[r²SCAN ΔSCF on r²SCAN+rVV10 geometries] hydroxylated monoclinic HfO2(-111), with 2.3 terminal OH and 2.3 bridging OH per nm², Br atom (bonded to Hf) of intact adsorbed HfBr4, coverage 0.76 per nm² (remark: not checked against measurements; at best metastable, as a reacted form is lower; a bond of the surface opens): Br 3d5/2 XPS chemical shift referenced to the Br atom bonded to Hf in the free HfBr4 molecule = -2.64 eV, initial-state contribution to the bromine 3d5/2 chemical shift from bromine bonded to hafnium in HfBr4 vapour = -1.54 eV, final-state contribution to the Br 3d5/2 core-level shift relative to Br bonded to Hf in gas-phase HfBr4 = -1.10 eV
[DFT (r2SCAN)] indium zinc oxide (amorphous, 1 In per 1 Zn), Zn atom (neighbours O at 1.87, 1.90 and 2.03 Å; nearest metal In at 2.80 Å; 1.8 Å from the defect) at an O vacancy (charge +1; the missing O was bonded to 1 In and 2 Zn; nearest metals Zn at 1.8 Å, In at 2.0 Å, Zn at 2.3 Å, Zn at 3.4 Å and Zn at 3.5 Å) (remark: a learned potential made the glass; this form is never the stable one in HSE06): local s spin magnetization inside the PAW sphere = 0.025 electrons, atomic p spin population (PAW sphere) = 0.043 electrons, d-orbital spin population in the atom's PAW sphere = 0.018 electrons